Computed values

crystal, symmetry, functional, remark, formation energy from the elements [eV atom⁻¹]
ordered Cu2MgSi0.5Ge0.5S4, No. 38, MS1, doubtful: it includes the strain energy of another functional's geometry, -0.7